Computed values

Pt₂Si (diplatinum silicide) [P31m], Sn_Pt defect (11-fold site), 1 in 18 / r²SCAN / D(E) averaged from about 0.4 eV below to about 0.4 eV above EF: 0.244 states/eV per atom
KH₂N [P2₁2₁2], V_N⁰ defect, 32-atom cell, from the pure elements / LDA (remark: doubtful: it includes the strain energy of another functional's geometry) / formation enthalpy: 2.92 eV
Ge6Si5C [Cm] / r²SCAN / E_form: 0.22 eV per atom
Ta₂Nb₂CN [P3m1] / BEEF-vdW (remark: doubtful: it includes the strain energy of another functional's geometry) / E_form: -0.68 eV per atom
CrPt₆Au [P4/mmm], Ga_Pt defect (next to 4 Au and 8 Pt), 1 in 24 / GGA-PBEsol / substitution energy: -1.14 eV
La₃IrPt₂ [C2/m], Ag_Pt defect (site 2 of 2), 1 in 12 / PET-OMat-S (machine-learned potential) / substitution energy: 2.00 eV
Ti₃Nb₃Ge₄ [C2], Al_Ge defect (site 1 of 3), 1 in 12 / GGA-PBEsol / D(E) averaged from about 0.4 eV below to about 0.4 eV above EF: 0.467 states/eV per atom
Pd₅Pt₃Si [Imm2] / r²SCAN / D(E) averaged from about 0.4 eV below to about 0.4 eV above EF: 0.943 states/eV per atom
BaNbRhAs₂(100) surface [I-4m2], 10.2 Å film / WC (remark: doubtful: it includes the strain energy of another functional's geometry) / surface energy per unit area: 1.38 J m-2
V2NbTa2C5 [I4/mmm], (110) surface, 6.5 Å film / HSE / electron work function: 3.64 eV
Fe₃Pt(0001) surface [R-3m], 4.3 Å film / r²SCAN (remark: doubtful: it includes the strain energy of another functional's geometry) / surface energy per unit area: 2.26 J m-2
LaPd₄Sn₂(101) surface [I4/mcm], 8.8 Å film / r²SCAN / mean nearest-neighbour (NN) spacing: 2.691 Å / separation of the film's two opposite outermost atomic planes: 8.130 Å / smallest interatomic separation: 2.609 Å
YScSe₂ [P-3m1] / r2SCAN+SOC / V/N: 22.5 A^3/atom
Cs3RbAu2P2 [Pm], neutral P vacancy (6-fold site), 32-atom cell / GGA-PBEsol (remark: doubtful) / total spin moment ms of the cell: 0.249 μ_B / largest on-site spin moment: 0.006 μ_B
CaYAu₂Ga₄ [Amm2], Ti_Ca defect, 1 in 4 / HSE / substitution energy: 1.64 eV
B5N4As [Imm2], Ge substituting for B (next to 3 N), 1 in 25 / HSE (remark: doubtful: the cell isn't fully relaxed) / substitution energy: 5.82 eV